Calculated properties

crystal, space group, method, magnetic moment [Bohr magnetons per atom], lab value
GdNi3, #194, DFT (r2SCAN), 1.63, GdNi3 (R-3m): saturation moment per atom = 1.64 μB (probably not fully saturated)
Pb(CO3)2, I-42d, DFT (r2SCAN), 0.00, -
zinc silicon nitride (ZnSiN2), #115, hybrid DFT (HSE06), 0.00, -
Mg4MnGe3O12, R-3, r²SCAN+U, 0.00, -